DFT results

the gas-phase reaction Hf(NMe2)3(hmds) → Hf(NMe2)3 + hmds, hmds: bis(trimethylsilyl)amido by ωB97M(2)//PBE0-D3(BJ) (remark: not checked against measurements) => bond dissociation energy at 298 K (as an enthalpy) 496.0 kJ/mol
adsorbed CH2CCH2 on Al-terminated θ-CuAl2(001) by rev-vdW-DF2 (remark: this method missed its lab check on binding energies) => harmonic Gibbs free energy of adsorption at 10 Pa and 200 °C -0.80 eV, harmonic Gibbs free energy of adsorption at 10 Pa and 300 °C -0.53 eV, harmonic Gibbs free energy of adsorption at 10 Pa and 400 °C -0.26 eV
reaction Co(tmeda)Cl2* + SiH3* → Co(tmeda)Cl* + SiH3Cl* on Co/Si-terminated CoSi(100), tmeda: tetramethylethylenediamine by rev-vdW-DF2 (remark: this method puts whole depositions too far uphill) => ΔE of reaction with adsorbates at infinite separation 0.28 eV
amorphous mixed oxide of indium, gallium and zinc in the atomic proportions 2:1:2, O atom (bonded to 3 In and 1 Zn; 3.48 Å from the defect) at an O vacancy holding one H (charge +1; as H on metal; the missing O was bonded to 3 In; nearest metals In at 2.1 Å, In at 2.1 Å, In at 2.6 Å, In at 3.3 Å and Zn at 3.5 Å) by HSE06 on r²SCAN geometries (remark: such values missed their lab check; a learned potential made the glass) => C_Q (e²qQ/h) of ¹⁷O -3.12 MHz
monoclinic HfO2 (space group P2_1/c, no. 14), H in an interstitial position (H_i), charge -1, C1 symmetry, local vibrational mode: the 2nd highest of 3 by r²SCAN => proportion of the vibrational mode's kinetic energy localised on the hydrogen of the defect 0.97
bare W(110) slab, reaction Mo(cht)(CO)3 → Mo(cht)(CO)2* + CO* (Mo(cht)(CO)3 = tricarbonyl(cycloheptatriene)molybdenum) at a full inhibitor layer of 3-hexyne (bound by hexyne → C6H9* + ½ H2; 3.4 per nm²), less one molecule per cell,, 1.48 nm² surface unit cell, gas-phase pressure of 10 Pa by transition-state theory on optB88-vdW//r²SCAN+rVV10 (remark: not checked against measurements; from a constrained structure, not a true saddle; the rate leaves out the wait in a deeper state, so may be far too fast; the top may be a constrained point on the way into the layer; with estimated vibrations) => Arrhenius activation energy of the surface reaction starting from the adsorbed state at 250 °C 0.71 eV, log10(k/s⁻¹) from the adsorbed state at 250 °C 6.7, log10 of the probability of reaction per gas-surface collision at 250 °C -5.1
bilayer ZrSe2 (antiparallel, AbC AcB stacking), bottom-up stacking notation, uppercase anions by rev-vdW-DF2 with spin-orbit coupling (remark: not checked against measurements) => interlayer electrostatic potential difference (top minus bottom, averaged over each layer's atoms) 75.7 mV
A-type La2O3, Rh dopant on a La site (RhLa) by r²SCAN (remark: this charge state isn't settled) => QTAIM charge of the Rh atom with the defect in the +6 charge state 1.95 e
Ga7Pt3 (space group Im-3m, no. 229), relaxed using the r2SCAN functional by PBEsol + Boltzmann transport with a constant mean free path (remark: not checked against measurements) => [ρ(B) − ρ(0)]/ρ(0) (orbital, B ⊥ J, mean of three axes, Bλ = 100 T nm) 4.0 %, [ρ(B) − ρ(0)]/ρ(0) (orbital, B ⊥ J, mean of three axes, Bλ = 1000 T nm) 64 %, orbital contribution to the longitudinal magnetoresistance at Bλ = 100 T nm, averaged over x, y and z 2.4 %, orbital contribution to the longitudinal magnetoresistance at Bλ = 1000 T nm, averaged over x, y and z 34 %
NO2⁻ binding to [Al(H2O)6]³⁺ in water (giving [Al(NO2)(H2O)5]²⁺ + H2O), ligand, in any protonation state: nitrite by r²SCAN-D4/SMD//B3LYP-D4 with no outer waters (remark: the same calculation in ωB97M-V/SMD missed its lab check; the method's mean absolute error on like measurements is 8.8 log units) => log K for binding at 25 °C 7.3
the gas-phase ion-pair formation e⁻ + Mo(EtCp)(CO)(NO) → Mo(EtCp)(NO)⁻ + CO⁺ + e⁻ by ωB97M-V//ωB97X-D3(BJ) (remark: not checked against measurements; the double hybrid and the other functionals disagree) => minimum energy thermochemically required for the reaction at 0 K 14.85 eV
AlRu (space group Pm-3m, no. 221), Zn solute, chemical potentials bounded by the elemental phases or spontaneous vacancy formation, competing compounds not considered by r²SCAN (remark: this method missed its lab check; this route is in doubt) => equilibrium activation energy Q for diffusion via Ru vacancies in the Ru-rich limit, measured from its lowest-energy site 3.91 eV, equilibrium activation energy for diffusion by the Al vacancy mechanism, relative to its most stable site (Ru-rich limit) 5.56 eV, equilibrium activation energy for diffusion by the Ru vacancy mechanism, relative to its most stable site (Al-rich limit) 2.48 eV, equilibrium activation energy Q for diffusion via Al vacancies in the Al-rich limit, measured from its lowest-energy site 9.83 eV